Simulation summary

| compound | symmetry | functional | remark | enthalpy of mixing ΔH_mix from the Amm2 end members Pt5Ag3 and Pd5Ag3 [meV atom⁻¹] |
|---|---|---|---|---|
| Ag3Pd3Pt2 | Amm2, no. 38 | DFT-HSE06 | doubtful: it includes the strain energy of another functional's geometry | -10.28 |